Calculations on a film of Ag (111) on BaF2 (111) (fluorite type) with r2SCAN+rVV10 (remark: this method failed a lab check: a work of adhesion's change between two substrates) yield an interfacial cleavage energy of 0.43 J/m^2, a work of adhesion (capped at twice the metal surface energy) of 0.43 J/m^2 and a Young's contact angle of 131 degrees.
With r2SCAN+rVV10, we obtain for Au (100) [Fm-3m] grown on TaC (100) [Fm-3m] a work of separation (WoS) of 1.87 J/m^2, a d_min (film–substrate) of 2.29 angstrom and a contact potential difference of 1.49 eV.